{"formula": "GeMnO3", "sg": "R-3", "xc": "LDA", "largest spin moment on one atom [μB]": 2.802, "experiment": "GeMnO3 (orthopyroxene (enstatite type), Pbca): ordered moment = 4.37 μB (for Mn, 1.1 K, first Mn sublattice, neutron diffraction)"}
{"formula": "TaNbC2", "sg": "No. 174", "xc": "SCAN", "computed band gap [eV]": 0.00}
{"formula": "WTi2V2C5", "sg": "No. 160", "case": "biaxially strained by +0.8% in the (0001) plane", "xc": "PET-MAD-S 1.6 (machine-learned potential)", "energy relative to the unstrained cell [meV/atom]": 1.782, "mean in-plane stress, positive in tension [GPa]": 3.680}
{"formula": "GaVC2", "sg": "No. 156", "case": "under uniaxial strain of +4.5% in the [0001] direction, other dimensions fixed", "xc": "PBEsol", "remark": "doubtful", "density of states within about 0.2 eV of the Fermi level [states/eV per atom]": 0.268, "energy relative to the unstrained cell [meV/atom]": 7.235}
{"formula": "InScO3", "sg": "No. 12", "xc": "TPSS", "computed band gap [eV]": 3.06}
{"formula": "Sn5Ge2Si3", "sg": "No. 160", "case": "-1.5% axial strain in the [0001] direction", "xc": "GFN1-xTB (tight binding)", "energy relative to the unstrained cell [meV/atom]": 1.344, "uniaxial stress, positive in tension [GPa]": -1.001}
{"formula": "Co7AuIn4", "sg": "No. 10", "xc": "r2SCAN+rVV10", "remark": "doubtful: it includes the strain energy of another functional's geometry", "formation energy [eV/atom]": 0.19}
{"formula": "TaC (tantalum monocarbide)", "sg": "No. 189", "xc": "PBEsol", "density of states within about 0.2 eV of the Fermi level [states/eV per atom]": 0.595}